Computed values

* Sr2RuSnO6 (space group I4/m): HSE03 (remark: not the ground state) total magnetic moment per atom 0.2 Bohr magnetons per atom
* Fe6CoNi (space group Amm2), ε_biax = +0.5% in the (001) plane: PBEsol total magnetic moment per atom 2.2 Bohr magnetons per atom